First-principles data

Task: estimate the DFT-PBEsol result for wurtzite Al0.67Sc0.33N with La on 16.7% of the cation sites ((0001) film at 0% biaxial strain, one quasi-random Al24Sc16La8N48 cell, single domain) (remark: the same calculation in r2SCAN+rVV10 missed its lab check).
Answer: effective d33 of a film clamped by its substrate, along the film normal 12.61 pm/V